{"compound": "cyclo[CH(CH2CH3)CH2CH2CH2CH2]* → cyclo[C(CH2CH3)CH2CH2CH2CH2]* + H* on Rh(111)", "method": "harmonic transition-state theory on r2SCAN+rVV10//rev-vdW-DF2", "remark": "the same calculation in rev-vdW-DF2 missed its lab check on barriers; the slab's lower magnetic state isn't used", "log10 of the forward rate constant in s⁻¹ (200 °C)": 5.3, "log10 of the forward rate constant in s⁻¹ (300 °C)": 6.5, "log10 of the forward rate constant in s⁻¹ (400 °C)": 7.4, "log10 of the backward rate constant in s⁻¹ (300 °C, per site at unit coverages)": 6.5, "log10 of the reaction probability per collision from the gas (300 °C)": -0.5}
{"compound": "diamond cubic Si", "space_group": "Fd-3m", "system": "Sb on Si's site next to interstitial Cl, net spin 1 μB at charge +1 and 0 μB at charge 0, in a metastable form at charge 0", "method": "HISS", "remark": "one charge is never the lowest (negative U); the pair isn't bound at some charges; other motions may carry the capture; one vibration describes it poorly; such barriers missed their lab check, and real ones can be far lower", "Marcus capture barrier (hole capture at charge 0) [eV]": 0.52}
{"compound": "amorphous SiO2 with 4.1 OH per nm²", "system": "reaction O-H* + O-Sn(NMe2)3* → (O)2Sn(NMe2)2* + HNMe2 (later ligand exchange; following O-H* + Sn(NMe2)4 → O-Sn(NMe2)3* + HNMe2; the grafted Sn is bonded to one O of the surface), 1.45 nm² cell", "method": "ωB97M-V//r2SCAN+rVV10", "remark": "not checked against measurements; one patch of a glass that a learned potential made", "reaction energy (to the separated products) [eV]": 0.44, "reaction energy (to the adsorbed products, before desorption) [eV]": -0.47, "desorption energy of the gaseous product [eV]": 0.91}
{"compound": "polar orthorhombic (Pca21) HfO2 with Zr on 25% of the cation sites, with the dopants filling adjacent cation planes in turn, normal to the polar phase's c axis", "system": "stress-free, Hf24Zr8O64 cell", "method": "DFT (PBEsol)", "remark": "not checked against measurements", "mean optical permittivity": 5.23}
{"compound": "unsupported 6-cation-layer (001) slab cleaved from ferroelectric o-Hf0.5Zr0.5O2 (Pca21)", "system": "c is the polar axis, cation planes alternate between Hf and Zr, added ion pairs (H⁺ on the negative surface, OH⁻ on the positive), 2 per 1×2 cell of 53 Å²", "method": "r2SCAN+rVV10", "remark": "not checked against measurements", "mean bond length in cation layer 1 (counted from the polarization's positive face) [Å]": 2.080, "mean bond length in cation layer 2 (counted from the polarization's positive face) [Å]": 2.141, "mean bond length in cation layer 3 (counted from the polarization's positive face) [Å]": 2.139, "mean bond length in cation layer 4 (counted from the polarization's positive face) [Å]": 2.137, "mean bond length in cation layer 5 (counted from the polarization's positive face) [Å]": 2.153, "mean bond length in cation layer 6 (counted from the polarization's positive face) [Å]": 2.084}
{"compound": "amorphous phase of In-Ga-Zn-O with 1:3:2 cation stoichiometry", "system": "O atom (bonded to 2 In and 2 Zn; 2.86 Å from the defect) at an O vacancy holding one H (charge -1; as H on metal; the missing O was bonded to 1 In, 1 Ga and 1 Zn; nearest metals Zn at 1.8 Å, In at 2.3 Å, Ga at 2.8 Å, Zn at 3.2 Å and Ga at 3.5 Å)", "method": "DFT (r2SCAN)", "remark": "such values missed their lab check; a learned potential made the glass; metals trap two of the electrons, and in HSE06 such forms are almost never as stable as charge +1; includes a lasting rearrangement of the glass", "quadrupole coupling C_Q of ¹⁷O [MHz]": 3.32, "field-gradient asymmetry η": 0.55}
{"compound": "O interstitial in amorphous Ga2O3", "system": "at a site where it relaxes in charge state 0 to a peroxide ion, with O–Ga bonds of 1.89 and 2.02 Å on one O and 1.88 and 2.05 Å on the other", "method": "DD-PBE0", "remark": "a learned potential made the glass; not checked against measurements, and a related check on crystals missed; a single hole may be bound too weakly; one site in one model", "transition level below conduction band (0/-1) [eV]": 1.70, "transition level below conduction band (-1/-2) [eV]": 2.85, "transition level above valence band (0/-1) [eV]": 3.03, "transition level above valence band (-1/-2) [eV]": 1.88}
{"compound": "gas-phase ion-pair formation e⁻ + BEt2Cl → BEt2⁺ + Cl⁻ + e⁻", "method": "PBE0-D3(BJ)//ωB97X-D3(BJ)", "remark": "not checked against measurements", "thermochemical threshold energy at 0 K [eV]": 7.69}